We ran r2SCAN+rVV10 on PdZn2Br6 in No. 5 and found that its total magnetic moment per atom is 0.00 Bohr magnetons per atom.
We ran r2SCAN+D4 on NOF3 in P63mc and found that its total magnetic moment per atom is 0.00 Bohr magnetons per atom.
When Ru3YB2 in No. 191 is calculated with DFT (PBEsol), the total magnetic moment per atom is 0.00 Bohr magnetons per atom.
When K3Ag2Au2Se2 in P-3m1 is calculated with r2SCAN meta-GGA, the total magnetic moment per atom is 0.00 Bohr magnetons per atom.
We ran r2SCAN+rVV10 on AlInSiS4 in No. 23 and found that its total magnetic moment per atom is 0.00 Bohr magnetons per atom.
We ran r2SCAN meta-GGA on Na2ZnSe2O6 in No. 148 and found that its total magnetic moment per atom is 0.00 Bohr magnetons per atom.
When BeLi6O4 in No. 50 is calculated with r2SCAN meta-GGA, the total magnetic moment per atom is 0.00 Bohr magnetons per atom.
We ran HSE06 hybrid DFT on ScCO3F in No. 51 and found that its total magnetic moment per atom is 0.00 Bohr magnetons per atom.
When Sr5Hg7Ti12O36 in Imm2 is calculated with r2SCAN meta-GGA, the total magnetic moment per atom is 0.00 Bohr magnetons per atom.
When AgBr in No. 63 is calculated with r2SCAN meta-GGA, the total magnetic moment per atom is 0.00 Bohr magnetons per atom.
We ran r2SCAN meta-GGA on Ta2CdSr3O9 in No. 164 and found that its total magnetic moment per atom is 0.00 Bohr magnetons per atom.
When AgBa2LiO4 in No. 139 is calculated with r2SCAN+rVV10, the total magnetic moment per atom is 0.00 Bohr magnetons per atom.
When Sn3SF4 in No. 146 is calculated with r2SCAN meta-GGA, the total magnetic moment per atom is 0.00 Bohr magnetons per atom.
We ran r2SCAN meta-GGA on Os3LuB in No. 221 (remark: the magnetic order is undecided) and found that its total magnetic moment per atom is 0.11 Bohr magnetons per atom.
When NbCuK2S4 in No. 5 is calculated with r2SCAN meta-GGA, the total magnetic moment per atom is 0.00 Bohr magnetons per atom.
When demicheleite-(Br) (BiSBr) in Pnma is calculated with optB86b-vdW, the total magnetic moment per atom is 0.00 Bohr magnetons per atom.
When HfN in No. 194 is calculated with r2SCAN+rVV10, the total magnetic moment per atom is 0.00 Bohr magnetons per atom.
We ran r2SCAN meta-GGA on SnLiP in No. 129 and found that its total magnetic moment per atom is 0.00 Bohr magnetons per atom.
We ran HSE06 hybrid DFT on ThOSe in No. 129 and found that its total magnetic moment per atom is 0.00 Bohr magnetons per atom.
When TaSeCl3 in No. 64 is calculated with r2SCAN+rVV10, the total magnetic moment per atom is 0.00 Bohr magnetons per atom.
We ran optB86b-vdW on Pt2TeSe in No. 160 and found that its total magnetic moment per atom is 0.00 Bohr magnetons per atom.
When Ti2CrFe in Fm-3m is calculated with r2SCAN meta-GGA (remark: the magnetic order is undecided), the total magnetic moment per atom is 0.46 Bohr magnetons per atom.
When AlCuLi2 in No. 216 is calculated with r2SCAN+rVV10, the total magnetic moment per atom is 0.00 Bohr magnetons per atom.
We ran r2SCAN meta-GGA on MoRuGa6 in Cmmm and found that its total magnetic moment per atom is 0.00 Bohr magnetons per atom.